First-principles data

S-for-Co substitution at the Σ11 (113)[1-10] symmetric tilt grain boundary in cubic fluorite-type CoSi2 (one Co atom replaced by solute per 0.94 nm² of GB, 3.6 Å from the boundary plane) was studied in r2SCAN meta-GGA (remark: not checked against measurements), where its segregation energy from a substitutional site in bulk CoSi2 (negative if bound) equals 0.56 eV.